Computed values

According to RPBE-D3//r²SCAN+rVV10, pyridine adsorbed on amorphous InGaZnO4 with 6.9 OH per nm² (coverage 0.86 per nm², intact) (remark: not checked against measurements; one small patch, and a learned potential made the glass; the surface is metastable, as it has a lower form; a bond of the surface opens) has an adsorption energy E_ads (negative = exothermic) of -1.04 eV. According to scalar-relativistic r²SCAN, a two-atom system of uncharged Al and Au in free space (lowest electronic state found, spin-unrestricted) has a ⟨S²⟩ at 1.2 Å of 2.01, a ⟨S²⟩ at 1.3 Å of 0.00, a ⟨S²⟩ at 1.4 Å of 0.00, a ⟨S²⟩ at 1.5 Å of 0.00, a ⟨S²⟩ at 1.6 Å of 0.00 and a ⟨S²⟩ at 1.8 Å of 0.00. At the CCSD(T)//ωB97X-D3(BJ) level, gaseous Ir(OMe) (name: methoxoiridium) (remark: not checked against measurements; a ground state's spin is unsure) shows an AEA of 1.44 eV. At the PBEsol on HSE06 geometries level, Zn on Ga's site in wurtzite GaN (P63mc) (charge 0, spin 1/2, about Cs symmetry, nucleus: Ga with 4 N at 1.93 to 1.96 Å, 5.0 Å from the atom with the most spin, mean of 2 alike) shows an e²qQ/h for ⁶⁹Ga of -5.22 MHz and a N↑ − N↓ in the atom's Voronoi cell of 0.003 electrons. At the RPBE//rev-vdW-DF2 level, SiH2OCH(CH2N(CH3)2)(CH3) on Cu(111) (remark: the same calculation in rev-vdW-DF2 missed its lab check) shows a formation energy referenced to gas-phase CH4, NH3, H2O, SiH4 and H2 of 5.73 eV. According to harmonic transition-state theory on rev-vdW-DF2, the reaction Mo(CH3)* → Mo* + CH3* on Mo(321) (remark: this method missed its lab check on barriers; no saddle, as the path falls straight to the products) has a log₁₀ of the forward rate constant kf (s⁻¹) at 200 °C of 12.1, a log₁₀ of the forward rate constant kf (s⁻¹) at 300 °C of 12.2, a log₁₀ of the forward rate constant kf (s⁻¹) at 400 °C of 12.3 and a log10 of the reverse rate coefficient in s⁻¹ per surface site at 300 °C, for unit coverages of the reacting species of 10.4. At the RPBE//rev-vdW-DF2 level, the reaction (EtCp)* + O* → cyclo[C(CHCH3)CHCHCHCH]* + OH* on Ir(211) shows an activation energy relative to the separately adsorbed reactants of 1.81 eV. At the r²SCAN+rVV10 level, the etch step (*Si)SiCl3 + Cl2(g) → *SiCl + SiCl4(g) (Cl2 breaking the last Si-Si back bond; once the site has reacted with 2 Cl2) on (100)-(2×1) Si0.5Ge0.5 with one Cl on each dimer atom (1.22 nm² cell) (remark: includes the strain of a crowded layer; one random arrangement of the alloy) shows a ZPE correction to the reaction energy (separated reactants → separated products) of 0.04 eV.